Computed values

CaZn2Ga2N4 (space group Cm) by DD-PBE0+SOC -> calculated band gap 2.2 eV
Al6N4PAs (space group P3m1) by r2SCAN+D4 -> calculated band gap 0.0 eV